Calculated properties

Compound & Symmetry & Case & Theory & Remark & Ionization energy [eV] \\
\hline
Cd$_{3}$O$_{2}$Cl$_{2}$(0 1 0) & P2$_{1}$/c, no. 14 & 10.1 Å thick layer & DFT-LDA & - & 6.53 \\
manganese platinum oxide (MnPt$_{3}$O$_{8}$) & R-3m, no. 166 & freestanding sheet, 1-layer & rVV10 & not the ground state & 7.34 \\
Mg2CdZnO4 & Cm & (010) surface, 6.7 Å film & GGA-PBEsol & - & 5.78 \\
Ga$_{2}$In$_{3}$As$_{4}$Sb(0 1 0) & Cm, no. 8 & 6.4 Å thick layer & r²SCAN & - & 5.13 \\
KMgSbCl6 & P312 & (11-20) surface, 6.7 Å film & r²SCAN+D3(BJ) & - & 7.52 \\
Sn$_{2}$Ge$_{3}$SeTe$_{4}$(1 0 0) & Imm2, no. 44 & 8.4 Å thick layer & r²SCAN & - & 4.45 \\
rubidium sodium cadmium oxide (RbNaCdO$_{2}$) & - & slab cut parallel to the (001) plane, slab thickness of about 7 Å, indexed in the ordered cell, Rb atoms nearest the surface replaced with Cs & HLE17 & - & 4.31 \\
ordered MgSe$_{0.5}$Te$_{0.5}$(11-20) & R3m, no. 160 & 15.3 Å thick layer & r²SCAN & - & 5.97 \\